[DFT-r2SCAN] Mg3BN3 (P4/mmm), +1% uniaxial strain along [001]: mean transverse strain ε_trans = -0.169 %
[DFT-r2SCAN] AlGa4BN6 (R3), -1% uniaxial strain along [0001]: mean transverse strain ε_trans = 0.199 %
[DFT-r2SCAN] In2Sc2S (R-3m), -1.5% uniaxial strain along [11-20]: mean transverse strain ε_trans = 0.375 %
[DFT-r2SCAN] Mg3N2 (R-3c), +1% uniaxial strain along [0001]: mean transverse strain ε_trans = -0.178 %